First-principles data

Task: estimate the PBEsol result for Rh3Zn (P4/mmm).
Answer: density of states within about 0.2 eV of the Fermi level 1.124 states/eV per atom, Drude plasma energy (mean over directions) 5.829 eV, Drude plasma energy (in the basal plane) 6.324 eV, Drude plasma energy (along c) 4.686 eV, resistivity times mean free path, ρλ (mean over directions) 6.910 10⁻¹⁶ Ω m² and resistivity times mean free path, ρλ (in the basal plane) 6.036 10⁻¹⁶ Ω m²

Task: estimate the r2SCAN result for CrB-type YSi (Cmcm) (-3% uniaxial strain along [010]).
Answer: lowest optical phonon at the zone centre (negative if imaginary) 156.8 cm⁻¹